First-principles data

Formula, Symmetry, Theory, Formation energy from the elements [eV atom⁻¹]
Pd2Al3, "P6_3/mmc, no. 194", PBEsol, -0.56